We ran DFT (r2SCAN) on C substituting for Si at the coincidence interface of C54 TiSi2(001) with Si-terminated 3C-SiC(111) (substituting on the most compressed Si site, one solute atom per 0.59 nm², matched at 3:7 surface cells, rotated by 10.7°, SiC strained by 1.6% and 1%, with a the shortest axis and c the longest) (remark: not checked against measurements; an idealized interface, with no sites tried inside the SiC) and found that its energy of the segregated solute minus that of the solute on a substitutional site in bulk TiSi₂ is -1.18 eV.
We ran DFT (r2SCAN) on C on the Si site at the (131) twin boundary in C54 TiSi₂ (Si-site substitution at a distance of 0.5 Å from the boundary plane, 0.73 nm² per solute atom, lattice parameters ordered a < b < c) (remark: not checked against measurements; the solute relaxes over 1 Å off that site) and found that its energy of the segregated solute minus that of the solute on a substitutional site in bulk TiSi₂ is -1.24 eV.